First-principles data

According to ωB97M-V//r²SCAN+rVV10, the reaction GeCl2(g) + H* → GeHCl2* (insertion in a surface bond) at a surface Si atom on hydrogen-terminated Si(111) surface (1.15 nm² cell) (remark: not checked against measurements) has a ΔE_ads before reaction (negative if bound) of -0.35 eV and a reaction energy from separated reactants to product of -0.87 eV.

At the ωB97M-V//r²SCAN+rVV10 level, the reaction O-Mn(C5H5)* + HCOOH → O-Mn(O2CH)* + CpH (co-reactant's ligand exchange; following O-H* + MnCp2 → O-Mn(C5H5)* + CpH; the grafted Mn is bonded to one O and one OH of the surface) on hydroxylated α-cristobalite SiO2(101) with 4.9 single silanols per nm² (1.63 nm² cell) (remark: not checked against measurements; the reference surface isn't in its lowest form; the reference surface relaxed to a lower form; the surface rearranged as it relaxed) shows a ΔE_ads before reaction (negative if bound) of -0.96 eV, an E(separated products) − E(separated reactants) of -0.49 eV, an overall reaction energy at the best site found, separated reactants to separated products of -0.55 eV, a reaction energy ΔE, separated reactants → adsorbed products (before desorption) of -1.19 eV and a desorption energy of the volatile product of 0.70 eV.

According to ωB97M-V//r²SCAN+rVV10 with a CCSD(T) cluster correction, the reaction N-H* + SbCl3 → N-SbCl2* + HCl (first ligand exchange) on β-Si3N4(0001) with 6.0 NH2 and 6.0 NH per nm² (1.50 nm² cell) (remark: not checked against measurements) has a ΔE_ads before reaction (negative if bound) of -1.29 eV and an E(separated products) − E(separated reactants) of 0.21 eV.

According to RPBE//r²SCAN+rVV10, the reaction GeH3SiH3(g) + H* → GeH3* + SiH4(g) (exchange with a surface group; the molecule's Ge atom gives one of its own H atoms to the leaving group, and takes the surface's) at a surface Ge atom on hydrogen-terminated Ge(110) surface (1.36 nm² cell) (remark: not checked against measurements) has a ΔE_ads before reaction (negative if bound) of 0.17 eV, an E(separated products) − E(separated reactants) of -0.07 eV, a reaction energy ΔE, separated reactants → adsorbed products (before desorption) of 0.01 eV and a desorption energy of the volatile product of -0.08 eV.